Computed values

Q: What does transition-state theory on HSE06-D3(BJ)//r²SCAN+rVV10 give for the reaction O-H* + Ru(chd)(CO)3 → O-Ru(CO)3(chd·H)* (Ru(chd)(CO)3 = tricarbonyl(1,3-cyclohexadiene)ruthenium) at a full inhibitor layer of (dimethylamino)trimethylsilane (bound by SiMe3(NMe2) + H* → SiC3H9* + C2H7N; 2.8 per nm²), less one molecule per cell, on non-crystalline SiO2 with 4.1 surface OH groups per square nanometer (in-plane cell area 1.45 nm², pressure of the gas 10 Pa) (remark: not checked against measurements; one patch of a glass that a learned potential made; the product can fall back, so it assumes a further step that takes 1 s; the slab has a lower form; with estimated vibrations)?
A: The log10 of the net rate per site in s⁻¹, ignoring competing reactions (150 °C) is -18.0, the log10 of the net rate per site in s⁻¹, ignoring competing reactions (250 °C) is -17.3 and the log10 of the net rate per site in s⁻¹, ignoring competing reactions (350 °C) is -17.0.

Q: What does transition-state theory on ωB97M-V//r²SCAN+rVV10 give for the reaction C6H4N3* + H2O → benzotriazole + OH* at a full inhibitor layer of benzotriazole (bound by benzotriazole + NH2* → C6H4N3* + NH3; 3.4 per nm²) on amorphous Si3N4 film surface with NH2 and NH site densities of 4.3 and 4.3 nm⁻², respectively (in-plane cell area 1.16 nm², pressure of the gas 10 Pa) (remark: r2SCAN+rVV10 missed its lab check on layers' densities and losses; its edge-sharing tetrahedra may be unusually reactive; one patch of a glass that a learned potential made; the loss may only thin the layer; the saddle covers only part of the step; the slab has a lower form; the top comes before the co-reactant splits)?
A: The log10 of the net rate per site in s⁻¹, ignoring competing reactions (150 °C) is -14.3, the log10 of the net rate per site in s⁻¹, ignoring competing reactions (250 °C) is -11.6, the log10 of the net rate per site in s⁻¹, ignoring competing reactions (350 °C) is -9.7 and the log10 of the net rate per site in s⁻¹, ignoring competing reactions (450 °C) is -8.4.